First-principles data

According to ωB97M-V/SMD//B3LYP-D4 with no outer waters, the aqueous species Co(C6H5N3)(H2O)5³⁺ (octahedral, singlet, ligand bound by 1 ring N, protonated at ring N; ligand, in any protonation state: benzotriazole) has an IAO partial charge of Co of 1.49 e, an intrinsic atomic orbital charge on the benzotriazole ligand of 0.35 e, a mean net charge per inner-sphere water molecule in the intrinsic atomic orbital basis of 0.23 e and a most positive H atomic charge (IAO) of 0.460 e. According to ωB97M-V/SMD//B3LYP-D4 with no outer waters, the aqueous [Co(C2H4NO2)(OH)(H2O)3] complex (octahedral, quartet, ligand bound by 1 amine N and 1 carboxyl O; ligand, in any protonation state: glycinate) has an IAO partial charge of Co of 1.37 e, an intrinsic atomic orbital charge on the glycinate ligand of -0.77 e, a mean net charge per inner-sphere water molecule in the intrinsic atomic orbital basis of 0.07 e, an OH ligand charge (IAO) of -0.80 e, a most positive H atomic charge (IAO) of 0.426 e and a Co spin population of 2.76. According to ωB97M-V/SMD//B3LYP-D4 with no outer waters, aqueous [Co(C5H8NO2)(H2O)4]⁺ (octahedral, quartet, ligand bound by 1 amine N and 1 carboxyl O; ligand, in any protonation state: L-prolinate) has an IAO partial charge of Co of 1.40 e, an intrinsic atomic orbital charge on the L-prolinate ligand of -0.74 e, a mean net charge per inner-sphere water molecule in the intrinsic atomic orbital basis of 0.08 e, a most positive H atomic charge (IAO) of 0.433 e and a Co spin population of 2.78. According to ωB97M-V/SMD//B3LYP-D4 with no outer waters, [Co(C6H5O2)(H2O)4]⁺ dissolved in water (octahedral, quartet, ligand bound by 1 phenolic O and 1 phenolic OH, protonated at coordinated phenolic O; ligand, in any protonation state: catecholate) has an IAO partial charge of Co of 1.42 e, an intrinsic atomic orbital charge on the catecholate ligand of -0.76 e, a mean net charge per inner-sphere water molecule in the intrinsic atomic orbital basis of 0.09 e, a most positive H atomic charge (IAO) of 0.435 e and a Co spin population of 2.79. At the ωB97M-V/SMD//B3LYP-D4 with no outer waters level, aqueous-phase [Co(C2H5O7P2)(H2O)4]− (octahedral, quartet, ligand bound by 2 phosphoryl O, protonated at alcohol O and phosphoryl O; ligand, in any protonation state: 1-hydroxyethane-1,1-diphosphonate) shows an IAO partial charge of Co of 1.41 e, an intrinsic atomic orbital charge on the 1-hydroxyethane-1,1-diphosphonate ligand of -2.54 e, a mean net charge per inner-sphere water molecule in the intrinsic atomic orbital basis of 0.03 e, a most positive H atomic charge (IAO) of 0.432 e and a Co spin population of 2.79. According to ωB97M-V/SMD//B3LYP-D4 with no outer waters, aqueous [Co(C3H2O4)(H2O)4] (octahedral, quartet, ligand bound by 2 carboxyl O; ligand, in any protonation state: malonate) has an IAO partial charge of Co of 1.42 e, an intrinsic atomic orbital charge on the malonate ligand of -1.74 e, a mean net charge per inner-sphere water molecule in the intrinsic atomic orbital basis of 0.08 e, a most positive H atomic charge (IAO) of 0.432 e and a Co spin population of 2.79. According to ωB97M-V/SMD//B3LYP-D4 with no outer waters, [Co(CHO2)(H2O)5]⁺ dissolved in water (octahedral, quartet, ligand bound by 1 carboxyl O; ligand, in any protonation state: formate) has an IAO partial charge of Co of 1.42 e, an IAO charge on the CHO2 ligand of -0.76 e, a mean net charge per inner-sphere water molecule in the intrinsic atomic orbital basis of 0.07 e, a most positive H atomic charge (IAO) of 0.434 e and a Co spin population of 2.80. At the ωB97M-V/SMD//B3LYP-D4 with no outer waters level, [Co(C3H4N2)(OH)(H2O)4]⁺ dissolved in water (octahedral, quartet, ligand bound by 1 ring N, protonated at ring N; ligand, in any protonation state: pyrazole) shows an IAO partial charge of Co of 1.39 e, an intrinsic atomic orbital charge on the pyrazole ligand of 0.07 e, a mean net charge per inner-sphere water molecule in the intrinsic atomic orbital basis of 0.08 e, an OH ligand charge (IAO) of -0.76 e, a most positive H atomic charge (IAO) of 0.430 e and a Co spin population of 2.77. At the ωB97M-V/SMD//B3LYP-D4 with no outer waters level, aqueous [Co(HSO4)(H2O)5]⁺ (octahedral, quartet, ligand bound by 1 sulfuryl O, protonated at sulfuryl O; ligand, in any protonation state: sulfate) shows an IAO partial charge of Co of 1.44 e, an intrinsic atomic orbital charge on the hydrogen sulfate ligand of -0.9 e, a mean net charge per inner-sphere water molecule in the intrinsic atomic orbital basis of 0.09 e, a most positive H atomic charge (IAO) of 0.442 e and a Co spin population of 2.80. At the ωB97M-V/SMD//B3LYP-D4 with no outer waters level, [Co(SO4)2(H2O)4]²⁻(aq) (octahedral, quartet, ligand bound by 2 sulfuryl O; ligand, in any protonation state: sulfate) shows an IAO partial charge of Co of 1.41 e, an average IAO charge per SO4 ligand of -1.70 e, a mean net charge per inner-sphere water molecule in the intrinsic atomic orbital basis of 0.00 e, a most positive H atomic charge (IAO) of 0.421 e and a Co spin population of 2.79. According to ωB97M-V/SMD//B3LYP-D4 with no outer waters, [CoCl4]²⁻(aq) (tetrahedral, quartet) has an IAO partial charge of Co of 1.22 e, an IAO charge per coordinated Cl (avg.) of -0.81 e and a Co spin population of 2.73. At the ωB97M-V/SMD//B3LYP-D4 with no outer waters level, aqueous [Co(CH3S)(H2O)5]⁺ (octahedral, quartet, ligand bound by 1 thiol S; ligand, in any protonation state: methanethiolate) shows an IAO partial charge of Co of 1.32 e, an intrinsic atomic orbital charge on the methanethiolate ligand of -0.69 e, a mean net charge per inner-sphere water molecule in the intrinsic atomic orbital basis of 0.07 e, a most positive H atomic charge (IAO) of 0.430 e and a Co spin population of 2.75.